Calculated properties

According to r2SCAN meta-GGA, ZrIn2F6 [No. 12] has a smallest first-neighbour distance of indium of 2.504 angstrom and a maximum first-shell bond length around indium of 2.572 angstrom.
According to mBJ, Al2S2Te [No. 109] (cell parameters taken from Ga2S2Te) has a calculated minimum direct band gap of 3.496 eV.